{"formula": "monoclinic Nb6Si2BC", "sg": "C2/m, monoclinic", "xc": "r2SCAN", "electronic density of states near the Fermi level (within about 0.2 eV) [states/eV per atom]": 0.381}
{"formula": "tetragonal PbFeCa2O6", "sg": "I4/m, tetragonal", "xc": "r²SCAN-L", "remark": "not the ground state", "magnetization M [μ_B/atom]": 0.2}
{"formula": "trigonal Mo2WO8", "sg": "P-3m1, trigonal", "case": "(001) in-plane biaxial strain of +3%", "xc": "rev-vdW-DF2", "cell volume per atom [Å^3/atom]": 15}
{"formula": "Ni3B2", "sg": "P4/mbm", "case": "at 6 GPa", "xc": "PET-OMat-S (machine-learned potential)", "cell volume per atom [Å^3/atom]": 8}
{"formula": "NbAs2", "sg": "C2/m", "case": "+2.4% biaxial strain in the (001) plane, other dimensions held", "xc": "r2SCAN", "nearest-neighbor distance averaged over all atoms [Å]": 2.653, "shortest Nb nearest-neighbour distance [Å]": 2.698, "longest Nb bond length in the first coordination shell [Å]": 3.497}
{"formula": "Hg3Mn3Se2Te4", "sg": "P3m1", "xc": "HSE06", "magnetization M [μ_B/atom]": 1.2}
{"formula": "tetragonal Ba2SH2", "sg": "I4/mmm, tetragonal", "xc": "r2SCAN", "cell volume per atom [Å^3/atom]": 23}
{"formula": "Ti2V3Fe", "sg": "R-3m", "xc": "TM", "cell volume per atom [Å^3/atom]": 14}